Crystal	Space group	System	Functional	Remark	Result
tetragonal ordered Zr0.5Ti0.5O2	I41md, #109	V(Zr)^×, 36-atom supercell	optB86b-vdW	doubtful: the moment doesn't fit the electron count, so bands are partly filled on this k-mesh	total spin moment per cell 3.777 μ_B; maximum spin magnetic moment on a single atom 0.768 μ_B
MnCr2S4	P-1	neutral Mn interstitial, 28-atom cell	LDA	doubtful: the moment doesn't fit the electron count, so bands are partly filled on this k-mesh	total spin moment per cell 2.174 μ_B; maximum spin magnetic moment on a single atom 3.350 μ_B
rhombohedral TiVMo2O6	R3, #146	Nb(Ti), substitution level 1/4	r2SCAN+rVV10	doubtful	total spin moment per cell 3.001 μ_B; maximum spin magnetic moment on a single atom 1.776 μ_B
cubic Ba2RuH6	Fm-3m, #225	V(Ba)^×, 36-atom supercell	r²SCAN	-	total spin moment per cell 2 μ_B
MgVO3	Cmcm	Sb substituting for V, 1 in 6	PBEsol	-	total spin moment per cell 4 μ_B; maximum spin magnetic moment on a single atom 0.766 μ_B
monoclinic AgC4N3	Cm, #8	Co(Ag), substitution level 1/4	OFR2	-	total spin moment per cell 2 μ_B; maximum spin magnetic moment on a single atom 1.831 μ_B
trigonal ordered HfS1.5Se0.5	P3m1, #156	vanadium dopant on a Hf site (site 4 of 4), substitution level 1/12	B3LYP	-	total spin moment per cell 1 μ_B; maximum spin magnetic moment on a single atom 1.497 μ_B
stibnite (Sb2S3)	-	Pd(Sb) (5-fold site), substitution level 1/16	LDA	-	total spin moment per cell 1 μ_B; maximum spin magnetic moment on a single atom 0.302 μ_B
tetragonal AgBGeO4	I-4, #82	Be(B), substitution level 1/4	r²SCAN	-	total spin moment per cell 1 μ_B; maximum spin magnetic moment on a single atom 0.147 μ_B
orthorhombic KAuO2	Cmcm, #63	Li(i)^×, 48-atom supercell	HLE17	-	total spin moment per cell 1 μ_B; maximum spin magnetic moment on a single atom 0.091 μ_B
cubic ReSTe	F-43m, #216	Ge(Re), substitution level 1/16	LDA	doubtful: the moment doesn't fit the electron count, so bands are partly filled on this k-mesh	total spin moment per cell 1.284 μ_B; maximum spin magnetic moment on a single atom 0.290 μ_B
CaB2GeO6	R-3	Ga substituting for Ge, 1 in 4	PBEsol	-	total spin moment per cell 1 μ_B; maximum spin magnetic moment on a single atom 0.062 μ_B